According to DFT-PBEsol, ZrCuAl (space group Imma) has a magnetic moment per atom of 0.19 μB/atom.